First-principles data

formula & symmetry & case & functional & remark & result \\
\hline
Ti$_4$PdS$_8$ & I$\bar{4}$m2 & - & r2SCAN & - & V/N 19.3 Å3/atom \\
Sc5SnBi4 & I4/m & (100) surface, 9.4 Å film & vdW-DF3-opt2 & doubtful: it includes the strain energy of another functional's geometry & specific surface energy 0.94 J/m^2 \\
Ag$_2$CdSiS$_4$ & I$\bar{4}$2m & (100) face, 5.5 Å film & HSE12 & - & electron affinity (EA) 3.03 eV \\
Ba$_3$InSe$_4$Br & Fmmm & Cl incorporated on the Br sublattice, 1 in 4 & MACE-MPA-0+D3(BJ) (machine-learned potential) & - & energy of substitution -0.38 eV \\